Computed values

barium tin sulfide Ba5SnS6 (C2/m)
functional: r²SCAN
volume: 31.8 Å³/atom